DFT results

Task: estimate the r²SCAN result for intermetallic FeCo₄Pd (No. 156).
Answer: formation energy 0.1 eV per atom